DFT results

formula, symmetry, system, functional, remark, result
Mg2TeSe, P3m1, "Li_Mg, Wyckoff position 1a (0, 0, 0)", r2SCAN+rVV10 with HSE06 band edges, further charges may be stable, unpaired electrons (charge 0) 1; unpaired electrons (charge -1) 0.00
SrMg3SiN4, I41/a, "Sr on Mg's site, site 16f at 0.03 0.4 0.06", r2SCAN with HSE06 band edges, -, unpaired electrons (charge +1) 1; unpaired electrons (charge 0) 0.00
CsScMo2O8 (cesium scandium molybdate), P-3m1, "Vac_O, 6i position, fractional coordinates 0.17, 0.83, 0.35", r2SCAN with HSE06 band edges, further charges may be stable, unpaired electrons (charge +2) 0.00; unpaired electrons (charge +1) 1; unpaired electrons (charge 0) 0.00
BaTaF7, Pa-3, "Y_Ba, Wyck. 4b, frac. coords. 0.5 0.5 0.5", r2SCAN with HSE06 band edges, further charges may be stable, unpaired electrons (charge +1) 0.00; unpaired electrons (charge 0) 1